Within MACE-MPA-0 (machine-learned potential), FePtAl2 [P4/mmm] is found to have a bulk modulus of 219 GPa.
zinc antimony nitride [Cmc21] (at the lattice parameters of Zn2PN3) was studied in PBEsol, where its lowest zone-center optical phonon frequency (negative if imaginary) equals 53.07 cm-1.
ZnZr3N4 [I4/mmm] (on the lattice of MgZr3N4) was studied in r2SCAN+D3(BJ)+SOC, where its theoretical band gap E_g equals 0.00 eV.
Within r2SCAN, Rh2Zn4GeSi [P-6m2] is found to have a unit-cell parameter a of 4.082 Å, a unit cell dimension c of 8.206 Å, a crystal density of 7.966 g/cm^3 and an average nearest-neighbour interatomic distance of 2.495 Å.
AgAl3As2Te2 [P-4m2] was studied in r2SCAN+D3(BJ), where its theoretical band gap E_g equals 1.19 eV.
GaSiTe [C2/m] was studied in SCAN+rVV10, where its theoretical band gap E_g equals 0.68 eV.
Hf4N2AsTe [P-6m2] was studied in PBEsol, where its theoretical band gap E_g equals 0.00 eV.
Mo2Ru2CoIrSi6 [Fmm2] (+2.4% shear deformation between [010] and [001]) was studied in HSE06, where its DOS within ~0.4 eV of E_F equals 0.324 states/eV per atom, its E(ε) − E(0) equals 0.938 meV atom⁻¹ and its shearing stress equals 0.910 GPa.